Calculated properties

formula & symmetry & theory & result \\
\hline
Mg4Co2SiO8 & I4/mmm & r2SCAN+U & ρ 4.22 g cm⁻³ \\
Ge$_{3}$O$_{9}$Sb$_{2}$ & P6$_{3}$/m & r2SCAN+rVV10 & ρ 4.88 g cm⁻³; decomposition energy (negative if stable) 54 meV per atom; cohesive energy per atom 4.79 eV/atom \\
Ga$_{2}$IrLi & Fm-3m & r²SCAN & ρ 10.27 g cm⁻³; decomposition energy (negative if stable) -9 meV per atom; cohesive energy per atom 4.13 eV/atom; density of states at the Fermi level 0.36 per eV per atom \\
F$_{6}$SrTi & P-31c & r2SCAN+U & ρ 3.17 g cm⁻³; decomposition energy (negative if stable) 12 meV per atom \\
BLi$_{3}$O$_{3}$ & R3c & r²SCAN & ρ 2.26 g cm⁻³; decomposition energy (negative if stable) 33 meV per atom; cohesive energy per atom 5.17 eV/atom \\
Lu2Hf4O11 & Cm & r²SCAN & ρ 10.24 g cm⁻³; decomposition energy (negative if stable) 5 meV per atom; cohesive energy per atom 7.67 eV/atom \\
ZnMnS2 & Pna21 & r²SCAN & ρ 3.73 g cm⁻³; decomposition energy (negative if stable) 11 meV per atom; cohesive energy per atom 3.69 eV/atom \\
BiFe$_{3}$O$_{12}$Te$_{3}$ & R3c & r2SCAN+U & ρ 5.14 g cm⁻³; decomposition energy (negative if stable) 39 meV per atom \\